LDA gives P substituting for O (site 1 of 4) in CaGa4O7 (space group C2/c) (1 in 14) (remark: doubtful: it includes the strain energy of another functional's geometry) a substitution energy E_sub of 5.9 eV.
TASK gives the (100) surface of KSnH (space group Ama2) (11.7 Å film) an electron affinity of 2.1 eV.
MS-PBEl gives the (110) surface of ZrNbMn2 (space group Fm-3m) (8.7 Å film) a calculated E_g of 0.0 eV.
r2SCAN predicts that a neutral As vacancy (site 2 of 2) in B5P2As2Sb (space group R3m) (30-atom cell) has a mean radial displacement of the defect's first coordination shell (positive outward) of 0.147 Å and a maximum host-atom displacement of 0.156 Å.